Calculated properties

| crystal | symmetry | case | functional | remark | min eig(P_ij), elastic dipole tensor, q = +3, E_F − E_VBM = 0 (positive for expansion) [eV] | P_2 (principal elastic dipole components ordered P_1 ≤ P_2 ≤ P_3, positive = expansive), q = +3, E_F = E_VBM [eV] | elastic dipole tensor, max. principal value (q = +3, E_F at VBM, > 0 for expansion) [eV] |
|---|---|---|---|---|---|---|---|
| α-Al2O3 | R-3c | C on Al's site next to Ga on Al's site, in its lowest form at each charge | r²SCAN | the supercell may bias an open shell's anisotropy; not checked against measurements | 1.0 | 2.6 | 34.4 |